DFT results

YGa3Al2N6 (P2) by RS-DDH → median optical excitation energy 8.434 eV